When an O atom (neighbours In at 2.06 Å (which has 6 O), In at 2.06 Å (6 O), In at 2.10 Å (6 O)) in a-In$_2$O$_3$ (defect-free, quenched sample 3, 1 eV broadening, energy scale calibrated to ZnO's measured peak) is calculated with r2SCAN with a full core hole (remark: not checked against measurements; a learned potential made the glass), the oxygen K-edge photoabsorption cross section at peak 1 of 2 is 0.85 Mb and the O K-edge XANES peak height (absolute cross section, 2nd of 2 peaks) is 0.80 Mb.